Relaxed structures from a DFT study of Si on C's site near the interface of Al2O3 on 4H-SiC(0001)

They can include metastable forms and reference structures, such as a clean host or a free molecule. Learned potentials proposed many of the starting structures, and made any amorphous part.

A periodic cell (Al100C149H8O162Si151, charge -2), relaxed in HSE06:
570
Lattice="10.6706 11.0892 0 -11.5242 11.0892 0 0.2194 0.2714 24.2736" pbc="T T T"
C -3.336 11.868 0.144
C 7.743 11.885 0.135
C -7.249 15.371 0.116
C -5.001 17.74 0.113
C -0.773 3.076 0.237
C -3.775 3.751 0.224
C -4.598 6.655 0.238
C -5.496 9.605 0.189
C 5.626 9.647 0.212
C -1.194 14.175 0.243
C -4.211 14.811 0.193
C 3.873 15.545 0.206
C -0.002 19.293 0.192
C 0.046 0.078 0.286
C -7.664 7.509 0.284
C 0.533 8.157 0.258
C -2.364 8.908 0.264
C -8.513 10.454 0.271
C 2.621 10.497 0.337
C -0.383 11.208 0.294
C -6.342 12.551 0.317
C -2.86 19.991 0.261
C 2.199 2.297 0.369
C 1.287 5.207 0.403
C 4.76 12.618 0.353
C 1.808 13.445 0.386
C 0.864 16.328 0.365
C -2.053 17.06 0.413
C -1.623 5.976 0.455
Si 3.93 9.058 0.741
Si -2.493 2.513 0.8
Si -6.348 6.199 0.787
Si -4.176 8.396 0.797
Si 6.877 8.393 0.767
Si -5.024 11.33 0.807
Si 6.054 11.342 0.839
Si -2.916 13.602 0.79
Si -5.909 14.304 0.82
Si -3.8 16.539 0.836
Si 0.447 1.822 0.892
Si -3.357 5.449 0.92
C 3.662 7.152 0.94
Si -7.171 9.2 0.904
Si -10.234 9.886 0.877
Si 0.893 9.91 0.863
Si -2.083 10.683 0.891
Si 8.988 10.672 0.854
Si 0.045 12.94 0.897
Si 5.19 14.366 0.866
Si 1.268 18.108 0.861
Si 2.64 4.019 0.99
Si 1.781 6.934 1.009
Si -1.137 7.687 1.015
Si -8.034 12.139 0.975
Si 3.078 12.17 1.022
Si 2.216 15.159 1.012
Si -1.621 18.783 0.979
Si -0.39 4.726 1.084
Si -0.817 15.832 1.058
Si 4.552 6.393 2.435
C -2.511 2.526 2.739
C -6.366 6.239 2.722
C -4.204 8.441 2.722
C 6.938 8.495 2.717
C -5.058 11.365 2.733
C -2.928 13.61 2.728
C -5.922 14.295 2.735
C -3.756 16.559 2.748
C 0.463 1.787 2.787
C -3.376 5.476 2.807
C -7.217 9.208 2.78
C 3.844 9.314 2.76
C -10.194 9.925 2.774
C 0.892 9.948 2.774
C -2.088 10.668 2.784
C 9.027 10.686 2.757
C 6.035 11.411 2.756
C -8.066 12.142 2.825
C 0.062 12.912 2.794
C 5.172 14.378 2.772
C 1.314 18.07 2.774
C -1.652 18.801 2.84
C 2.553 3.98 2.857
C -0.409 4.736 2.917
C 1.613 6.981 2.885
C -1.26 7.72 2.866
C 3.028 12.213 2.859
C 2.186 15.145 2.86
C -0.797 15.839 2.89
Si -5.445 16.012 3.305
Si -1.243 1.304 3.399
Si -2.122 4.231 3.448
Si -5.088 5.009 3.401
Si -2.963 7.213 3.417
Si -5.921 7.959 3.361
Si 5.205 8.214 3.444
Si -8.922 8.699 3.407
Si 2.181 8.716 3.423
Si -0.807 9.45 3.428
Si -3.789 10.157 3.388
Si 7.329 10.193 3.376
Si -6.761 10.913 3.41
Si 4.309 10.959 3.411
Si -9.783 11.645 3.415
Si 1.322 11.665 3.423
Si -1.658 12.399 3.395
Si -4.632 13.092 3.359
Si 6.455 13.129 3.38
Si -7.631 13.876 3.43
Si -2.519 15.328 3.414
Si 2.61 16.87 3.419
Si -3.384 18.306 3.393
Si -1.237 20.535 3.412
Si 0.87 3.482 3.471
Si -0.025 6.488 3.513
Si 3.476 13.915 3.451
Si 0.485 14.615 3.466
Si -0.376 17.578 3.456
Si 2.808 5.709 3.553
C -5.53 16.104 5.236
C -1.242 1.308 5.304
C -2.11 4.249 5.335
C -5.089 5.01 5.3
C -2.959 7.22 5.312
C -5.931 7.961 5.275
C 5.169 8.004 5.329
C -8.919 8.697 5.304
C 2.175 8.698 5.33
C -0.808 9.445 5.319
C -3.798 10.168 5.289
C 7.304 10.179 5.286
C -6.781 10.915 5.3
C 4.312 10.935 5.314
C -9.777 11.65 5.307
C 1.323 11.656 5.316
C -1.662 12.4 5.299
C -4.652 13.125 5.271
C 6.444 13.134 5.29
C -7.641 13.875 5.319
C 3.465 13.892 5.334
C 0.478 14.612 5.343
C -2.53 15.345 5.308
C 2.607 16.848 5.315
C -0.379 17.573 5.335
C -3.382 18.312 5.295
C -1.237 20.536 5.304
C 0.889 3.508 5.352
C 2.982 5.732 5.402
C 0.014 6.476 5.381
Si 0.465 1.784 5.943
Si -3.383 5.496 5.934
Si -6.357 6.244 5.928
Si 4.726 6.253 5.894
Si -1.256 7.723 5.948
Si -4.233 8.452 5.924
Si 6.875 8.464 5.935
Si -7.21 9.189 5.919
Si 3.88 9.215 5.947
Si 0.9 9.93 5.94
Si -2.094 10.674 5.92
Si 9.002 10.673 5.922
Si -5.075 11.403 5.911
Si 6.02 11.407 5.916
Si -8.067 12.144 5.921
Si 3.032 12.157 5.931
Si 0.045 12.884 5.937
Si -2.955 13.622 5.918
Si 8.139 13.617 5.937
Si -5.926 14.375 5.897
Si 5.176 14.374 5.929
Si 2.184 15.12 5.944
Si -0.817 15.843 5.937
Si -3.817 16.588 5.899
Si 1.326 18.066 5.944
Si -1.673 18.808 5.92
Si 0.47 21.014 5.927
Si 2.592 4.001 5.974
Si -0.4 4.743 5.964
Si 1.723 6.982 5.981
C 0.474 1.782 7.828
C 2.604 4.002 7.849
C -0.39 4.742 7.843
C -3.37 5.501 7.816
C 4.74 6.239 7.8
C -1.248 7.724 7.822
C -4.236 8.451 7.811
C 6.871 8.454 7.819
C -7.214 9.188 7.816
C 3.878 9.198 7.838
C 0.9 9.922 7.825
C -2.098 10.674 7.806
C 9.001 10.671 7.809
C -5.085 11.4 7.797
C 6.014 11.4 7.806
C -8.067 12.144 7.807
C 3.03 12.152 7.817
C 0.048 12.881 7.821
C -2.96 13.622 7.809
C 8.138 13.618 7.826
C -5.92 14.376 7.793
C 5.179 14.374 7.817
C 2.183 15.11 7.83
C -0.815 15.839 7.821
C -3.803 16.589 7.79
C 4.315 17.328 7.818
C 1.326 18.053 7.828
C -1.668 18.809 7.8
C 0.476 21.005 7.813
C 1.741 6.968 7.857
Si -0.821 3.009 8.444
Si 4.322 4.512 8.434
Si 6.448 6.724 8.444
Si -2.531 8.949 8.444
Si 8.573 8.944 8.441
Si -8.493 10.424 8.447
Si -0.382 11.149 8.435
Si -3.39 11.893 8.433
Si 7.707 11.889 8.444
Si -6.354 12.645 8.413
Si 4.744 12.643 8.427
Si 1.759 13.382 8.449
Si -1.248 14.106 8.427
Si -4.219 14.881 8.444
Si 3.895 15.6 8.445
Si -2.096 17.088 8.431
Si 0.039 19.279 8.445
Si -0.807 22.23 8.436
Si 1.319 5.234 8.473
Si -1.667 5.999 8.453
Si -4.646 6.726 8.457
Si 3.457 7.466 8.454
Si 0.46 8.199 8.463
Si -5.509 9.678 8.456
Si 5.59 9.678 8.465
Si 2.601 10.432 8.46
Si -9.34 13.368 8.457
Si 6.88 14.88 8.463
Si 0.894 16.328 8.46
Si 3.031 18.553 8.453
C -0.831 2.992 10.32
C -1.648 6.012 10.322
C -4.641 6.72 10.339
C 0.472 8.181 10.349
C 8.569 8.948 10.316
C -2.533 8.951 10.319
C -0.375 11.132 10.316
C -3.409 11.882 10.328
C 7.686 11.882 10.341
C -6.353 12.653 10.286
C 4.744 12.653 10.299
C -1.258 14.087 10.303
C -7.197 15.588 10.33
C 3.897 15.591 10.34
C -2.076 17.1 10.303
C -5.067 17.806 10.328
C 3.022 18.546 10.348
C 0.05 19.263 10.337
C -0.8 22.213 10.318
C 1.319 5.213 10.376
C 3.45 7.456 10.351
C -5.517 9.67 10.361
C 5.581 9.669 10.37
C -8.493 10.434 10.351
C 2.603 10.44 10.361
C -9.331 13.374 10.363
C 1.765 13.383 10.358
C -4.205 14.897 10.364
C 6.89 14.9 10.377
C 0.893 16.306 10.367
Si 0.469 1.767 10.903
Si 2.625 4.01 10.942
Si -0.421 4.731 10.946
Si 4.759 6.232 10.938
Si -7.223 9.179 10.949
Si -2.102 10.667 10.902
Si 8.994 10.663 10.904
Si 0.04 12.866 10.894
Si -2.969 13.601 10.888
Si 8.123 13.604 10.899
Si -5.903 14.364 10.914
Si 5.19 14.366 10.925
Si 2.193 15.105 10.947
Si -0.848 15.824 10.933
Si 4.33 17.324 10.943
Si -1.672 18.819 10.948
Si 0.477 20.978 10.947
Si -3.322 5.559 11.034
Si 1.743 6.935 10.96
Si -1.248 7.735 10.958
Si -4.23 8.437 10.997
Si 6.87 8.431 10.993
Si 3.872 9.179 10.955
Si 0.901 9.897 10.952
Si -5.123 11.399 10.967
Si 5.971 11.396 10.98
Si -8.037 12.161 10.951
Si 3.056 12.167 10.956
Si -3.748 16.646 11.02
Si 1.319 18.023 10.962
H 0.496 1.717 12.376
H 4.733 6.202 12.428
H 0.059 12.822 12.369
H 4.3 17.3 12.433
O -0.551 4.646 12.525
O -2.011 10.734 12.536
O 9.076 10.734 12.536
O -3.066 13.517 12.549
O -0.966 15.738 12.514
O 2.795 4.011 12.62
O 1.818 6.893 12.614
O -1.354 7.903 12.608
O -4.19 8.307 12.595
O 6.91 8.296 12.59
O -7.331 9.268 12.599
O 3.752 9.272 12.608
O 0.892 9.7 12.593
O -5.335 11.461 12.601
O 5.748 11.458 12.613
O -7.884 12.243 12.626
O 3.201 12.255 12.632
O 8.008 13.548 12.56
O -5.903 14.269 12.586
O 5.181 14.28 12.597
O 2.354 15.107 12.628
O -3.548 16.822 12.639
O 1.406 17.976 12.621
O -1.77 18.982 12.599
O 0.467 20.777 12.59
O -3.129 5.737 12.657
Al -2.993 7.428 13.546
Al -6.835 10.836 13.481
Al 4.242 10.849 13.486
Al -7.486 13.969 13.545
Al -3.417 18.503 13.541
Al 2.028 8.48 13.65
Al 3.596 13.98 13.555
Al -1.741 4.04 13.663
Al -0.934 9.431 13.677
Al -4.605 13.414 13.725
Al 6.472 13.429 13.741
Al -2.14 15.144 13.671
Al 1.599 19.566 13.664
Al -1.349 20.501 13.679
Al -1.947 12.112 13.756
Al 9.143 12.097 13.762
Al 2.575 5.377 13.934
Al 2.13 16.48 13.945
O -0.764 2.575 14.138
O -1.175 13.674 14.15
O -0.624 11.095 14.429
O 10.477 11.085 14.416
O -3.768 14.834 14.547
O -3.366 3.753 14.582
O -2.393 8.895 14.611
O -8.363 10.114 14.591
O 2.737 10.121 14.609
O -3.556 12.093 14.591
O 7.531 12.107 14.59
O -6.385 12.987 14.621
O 4.695 13.007 14.633
O -2.814 19.973 14.593
O 3.956 4.347 14.717
O 2.894 7.044 14.684
O 0.492 8.783 14.748
O 3.505 15.452 14.731
O 2.457 18.14 14.718
O 0.074 19.855 14.759
O 1.274 4.503 14.928
Al -10.002 11.001 14.864
Al 1.087 10.987 14.891
O -9.503 12.716 14.869
O 1.609 12.702 14.891
O -1.327 5.167 15.044
O 0.847 15.596 14.964
Al 0.713 2.756 15.06
O -5.927 10.426 15.119
O 5.144 10.486 15.149
Al 0.302 13.837 15.077
O -1.741 16.267 15.052
O -3.445 6.803 15.227
O -3.865 17.874 15.212
Al -3.125 5.121 15.711
Al -3.571 16.186 15.707
Al -4.402 11.155 15.769
Al 6.693 11.184 15.781
Al 0.149 5.446 15.946
Al -0.282 16.541 15.983
Al -7.258 9.582 16.055
Al 3.841 9.571 16.064
Al -2.93 8.364 16.22
Al 4.304 12.401 16.247
Al -3.328 19.465 16.21
Al -6.765 12.443 16.251
Al 2.861 7.115 16.438
Al -7.043 15.438 16.405
Al 3.998 15.428 16.422
O 0.967 6.862 16.546
Al 2.417 18.217 16.48
O -0.125 2.358 16.641
Al 0.371 8.582 16.56
O -10.492 10.639 16.613
O 0.614 10.612 16.642
O 0.55 17.954 16.599
Al -0.027 19.694 16.589
O 4.549 7.984 16.748
O -0.506 13.418 16.657
O -5.258 15.394 16.708
O -6.563 7.965 16.81
O 2.308 8.814 16.82
O -8.775 8.851 16.842
O 5.777 15.427 16.758
O -3.73 9.981 16.88
O 7.421 10.034 16.866
O -5.103 12.443 16.881
O 5.965 12.461 16.886
O -7.605 11.086 17.007
O -1.372 8.442 17.143
O 3.507 11.034 17.093
O -7.468 13.83 17.135
O 3.573 13.803 17.109
O -1.768 19.591 17.116
O 3.249 5.475 17.177
O -2.21 5.05 17.312
O -2.649 16.084 17.304
O 2.814 16.583 17.265
Al 0.257 0.908 17.553
O 0.365 4.666 17.586
Al -0.152 11.971 17.607
O -0.087 15.766 17.635
O -4.152 18.571 17.645
Al -1.052 3.552 17.748
O -3.805 7.413 17.69
Al -4.635 14.002 17.711
Al 6.424 14.017 17.696
Al -9.155 10.418 17.849
Al -1.463 14.594 17.758
Al 1.94 10.301 17.904
Al 5.673 7.73 18.135
O -2.954 13.644 18.098
O 8.109 13.702 18.061
Al -5.462 7.753 18.194
Al 1.924 5.069 18.338
Al -2.459 6.456 18.358
O -9.656 12.149 18.358
Al 1.443 16.222 18.424
Al -2.935 17.484 18.354
O -1.43 11.135 18.51
O 9.671 11.266 18.545
O 1.464 12.029 18.453
Al -8.229 13.162 18.59
Al 2.82 13.162 18.574
O 0.165 20.123 18.637
O 0.613 9.023 18.66
Al -3.979 10.276 18.666
Al 7.16 10.309 18.652
O 5.587 9.479 18.799
O -5.564 9.453 18.861
Al -1.2 9.074 19.003
Al -1.62 20.071 18.956
O 2.372 3.507 19.192
O 5.41 6.368 19.186
O -0.832 13.618 19.211
O 1.917 14.595 19.19
O -0.491 2.674 19.274
O 2.859 9.614 19.309
O -8.388 9.974 19.344
O -5.352 14.503 19.342
O -1.259 7.206 19.39
O 4.16 12.287 19.439
Al -2.326 12.459 19.418
Al 8.725 12.558 19.4
O 5.749 14.544 19.356
O -1.723 18.266 19.364
O -5.728 6.447 19.518
O 1.747 6.364 19.531
O -4.137 11.851 19.538
O 6.937 11.907 19.52
O -6.895 12.238 19.465
O -2.956 9.23 19.586
O 8.229 9.324 19.593
Al 4.351 10.477 19.551
Al 1.816 8.164 19.694
Al -6.777 10.438 19.681
O 1.28 17.5 19.681
O -2.961 5.511 19.776
O -3.424 16.552 19.758
Al 1.368 19.496 19.845
Al -5.136 16.227 19.894
Al -4.614 5.106 19.957
Al 0.992 2.874 20.151
Al 0.579 13.899 20.178
Al -5.56 13.1 20.448
Al 5.496 13.132 20.448
O -7.701 8.12 20.61
Al -1.633 6.31 20.918
O -0.937 9.609 20.857
Al -2.139 17.365 20.906
O -10.043 12.457 21.034
O -1.325 20.76 21.003
Al -6.65 6.893 21.069
O 1.182 12.489 21.098
O 0.69 4.242 21.203
O -1.814 12.133 21.152
O 9.161 12.226 21.206
O 0.248 15.27 21.204
O 2.651 7.914 21.268
O 4.394 10.455 21.307
Al 1.564 5.895 21.407
Al -2.574 9.169 21.387
Al 8.445 9.208 21.413
O -6.568 10.301 21.443
Al 1.057 16.909 21.433
Al 10.694 11.343 21.498
O 0.956 20.15 21.523
O 0.016 6.963 21.643
O 5.68 8.031 21.613
Al -0.168 11.161 21.564
O -7.138 13.577 21.595
O 4.04 13.719 21.603
O 3.004 16.582 21.619
O -3.288 18.507 21.633
O 3.31 5.424 21.661
O -2.782 7.39 21.738
O -5.062 16.199 21.722
O -0.529 17.939 21.7
O -4.64 5.146 21.795
O -4.261 13.387 21.775
O 6.79 13.443 21.784
O -5.341 7.872 21.857
O 1.125 9.826 21.876
O 7.171 10.381 21.949
O -1.819 4.738 22.033
O -3.788 10.341 21.991
O -2.267 15.78 22.008
Al 4.101 7.167 22.061
Al -8.059 9.311 22.051
Al 2.853 9.68 22.058
Al -8.583 12.499 22.135
Al 2.629 12.662 22.154
Al -3.132 12.009 22.384
Al 7.792 12.011 22.391
Al -4.771 17.931 22.391
Al -3.411 3.963 22.527
Al -5.316 9.597 22.496
Al 5.558 9.634 22.495
Al -3.873 15.052 22.481
Al -0.477 19.63 22.491
Al -4.189 6.782 22.583
Al 0.04 8.544 22.591
Al -7.628 15.086 22.571
Al 3.564 15.215 22.645
Al -0.225 4.247 22.761
Al -0.693 15.308 22.752
O -8.338 10.937 23.042
O -7.538 8.047 23.144
O -1.665 9.148 23.135
O 2.842 11.208 23.148
O -11.125 11.439 23.145
O -2.209 20.233 23.13
O 2.534 2.78 23.178
O 3.89 8.832 23.158
O -0.371 11.705 23.187
O 2.216 14.006 23.212
O 0.781 16.386 23.229
O 1.157 5.363 23.266
H -6.15 12.818 23.497
H 4.948 12.879 23.534
H -1.359 6.293 23.64
H -1.763 17.391 23.601
Si 4.929 6.357 24.131
